| Compound | Space group | Theory | Remark | E_mix (ref. Sn2Ge5Si and Sn2Ge5C, both Pm) [meV/atom] |
|---|---|---|---|---|
| Sn4Ge10SiC | Pm | AM05 | doubtful: the cell and its end members may not have kept one structure | -54.74 |